Calculated properties

formula	symmetry	system	method	incompressibility [GPa]
ScHf₃N₂S₂	P3m1	-	SevenNet-0 (machine-learned potential)	148
TiCu₂Ga	P4/mmm	-	DFT-PBEsol	141
Li₂AgBiS₄	I4̄2m	-	DFT-PBEsol	38
KVCl6	R-3	-	PET-OMAD-S (machine-learned potential)	12
Ti₂MoAl	P4/mmm	-	PET-OMAD-S (machine-learned potential)	133
Ti3MoRu2	P4/mmm	-	DFT-PBEsol	216
pyrite-type RuS2	Pa-3	at 9 GPa	DFT-PBEsol	240
ZrAgZn₂	Fm3̄m	-	optB88-vdW	110